Task: estimate the r2SCAN+rVV10 result for an α-PbO₂-type TiO₂ supercell (12 formula units) containing 1 Zn on the Ti sublattice and 1 oxygen vacancy (space group P1, fully optimized lattice, most stable atomic arrangement found) (remark: not checked against measurements; the α-PbO2-type cell's phonons weren't tested).
Answer: min. lattice const. 4.527 angstrom, second-longest unit-cell edge 4.917 angstrom, length of the longest unit-cell vector 5.514 angstrom, volume per f.u. 30.69 Å3 and greatest distance of any atom from its ideal site 0.28 angstrom